DFT results

[HSE with exchange set by host (25% Si, 33% Ge)] silicon containing 10^16.1 In atoms/cm³ and 10^20 Sn atoms/cm³ as grown in a 10^0 bar hydrogen ambient at 610 °C (remark: an upper limit): log10 of the compensating charge per cm³ = 12
[r2SCAN] trigonal potassium thorium phosphide (K2ThP2) (space group P-3m1): net magnetic moment = 0.00 μB per atom
[PBEsol] Si: the Si(001) surface with 1 C, 2 F and 1 H added, and 1 Si removed, structure ec4532: energy from the start = -7.10 eV
[HSE06] Tl2BiCu3Se4 (space group P21/m): computed least direct gap = 0.73 eV
[r2SCAN] tetragonal potassium tungsten arsenide (KW2As2) (space group I4/mmm): density = 8.25 g/cm³, energy above competing phases = 62 meV/atom, cohesive energy = 4.74 eV/atom, states at Fermi level = 0.11 per eV per atom
[r²SCAN+rVV10] rhombohedral lithium thallium oxide (LiTlO2) (space group R-3m), (10-14)-oriented surface: surface energy = 0.67 J/m²
[r2SCAN] SiC: 4H-SiC with 2 Al and 1 C added, and 3 Si removed, in charge state −2, structure f1a69f: energy from the start = -0.02 eV
[r2SCAN] rhombohedral intermetallic Co2NiGa3 (space group R3m) (remark: the magnetic order is undecided): largest atomic moment = 2.15 μB, magnetisation = 0.00 T, size of the spin polarisation at Fermi level = 0.0 %, lead of parallel spins over the best other order = -1 meV per magnetic atom